DFT results

We ran r2SCAN+rVV10 on the lanthanum bismuth telluride La3BiTe2 in Immm and found that its ε″ (interband, 3 eV) is 7.2 and its ε″ (interband, 5 eV) is 10.